compound & symmetry & system & theory & result \\
\hline
CaAl₂O₄ & No. 11 & Mn_Ca center, site fraction 1/4 & r2SCAN meta-GGA & calculated widest gap near the Fermi level 4.099 eV; calculated gap between filled and empty levels 4.099 eV \\
KBrF4 & I4/mcm & Na substituting for K, 1 in 4 & WC & calculated widest gap near the Fermi level 3.184 eV; calculated gap between filled and empty levels 3.184 eV \\
Ni₂AuCu₈ & - & film with its surfaces parallel to the (001) planes, ≈11-Å-thick layer with the outermost Cu substituted by Ag, indices in the ordered crystal's lattice basis & HSE03 & work function 4.1 eV \\
ThSi2-type YSi₂ & - & Cd_Y center, site fraction 1/18 & HSE06 hybrid DFT & substitution energy 3.9 eV \\